First-principles data

| formula | space group | theory | result |
|---|---|---|---|
| Rb16B8O21 | No. 1 | r2SCAN meta-GGA | self-trapping energy EST of a hole 1.11 eV; STH level depth 2.51 eV |
| MgSr3Ge5O14 | No. 150 | r2SCAN meta-GGA | self-trapping energy EST of a hole 0.92 eV; STH level depth 2.50 eV |
| RbCa2Mo2O8(OH)·H2O | Cm | r2SCAN meta-GGA | self-trapping energy EST of a hole 1.48 eV; STH level depth 3.10 eV; O-site self-trapped hole (STH) level above the valence band edge 3.10 eV |
| Sr15SnC16N32 | No. 160 | r2SCAN meta-GGA | self-trapping energy EST of a hole 1.20 eV; STH level depth 2.53 eV |
| CsNbB2O6 | Pmn21 | r2SCAN meta-GGA | self-trapping energy EST of a hole 0.88 eV; STH level depth 2.52 eV |
| Zr4O6(OH)4·H2O | No. 15 | r²SCAN+rVV10 | self-trapping energy EST of a hole 1.31 eV; STH level depth 2.83 eV; O-site self-trapped hole (STH) level above the valence band edge 2.83 eV |
| CaSiB2O6 | No. 148 | r2SCAN meta-GGA | self-trapping energy EST of a hole 0.95 eV; STH level depth 2.38 eV |
| Ga5V5O20·H2O | P1 | r2SCAN meta-GGA | self-trapping energy EST of a hole 1.46 eV; STH level depth 3.02 eV; O-site self-trapped hole (STH) level above the valence band edge 3.02 eV |
| SrC2-II | No. 15 | r²SCAN+rVV10 | self-trapping energy EST of a hole 0.50 eV; STH level depth 1.22 eV |
| β-cristobalite-like CO2 | - | r2SCAN meta-GGA | self-trapping energy EST of a hole 0.72 eV; STH level depth 2.41 eV |
| GaAs3O9 | No. 9 | r2SCAN meta-GGA | self-trapping energy EST of a hole 0.87 eV; STH level depth 2.18 eV |
| SnSiO3 | No. 13 | r2SCAN meta-GGA | self-trapping energy EST of a hole 0.61 eV; STH level depth 1.46 eV |
| K4SiSe2S2 | No. 18 | r²SCAN+rVV10 | self-trapping energy EST of a hole 0.41 eV; STH level depth 1.29 eV |
| Y2S3 | No. 167 | r2SCAN meta-GGA | self-trapping energy EST of a hole 0.06 eV; STH level depth 0.48 eV |
| BaSr3Hf2O7S | Cmmm | r2SCAN meta-GGA | self-trapping energy EST of a hole 0.44 eV; STH level depth 1.66 eV |
| K2SbOF5 | No. 8 | r²SCAN+rVV10 | self-trapping energy EST of a hole 1.44 eV; STH level depth 3.02 eV |